Calculated properties

formula; symmetry; system; experimental value; theory; calculated band gap [eV]
ZrCdCu₂Se₄; I4̄2m, No. 121; -; -; DFT-r2SCAN; 1.0
ferroelectric orthorhombic HfO₂; -; ε_biax = +3% in the (001) plane, all other strains zero; unstrained HfO2 (monoclinic, P21/c): band gap = 5.7 eV; HSE06@PBE; 6.3
ZnHgMgS₃; P3m1, No. 156; (0001) in-plane biaxial strain of -1.6%; -; GW (G0W0 from PBE); 1.6
AlInSb₂; F4̄3m, No. 216; -; -; DFT (LDA); 0.3